DFT results

Crystal; Symmetry; Theory; Rms displacement along one axis at 298 K (Np) [Å]; Rms displacement along one axis at 298 K (I) [Å]
NpI3; Cmcm; r2SCAN+rVV10; 0.116; 0.124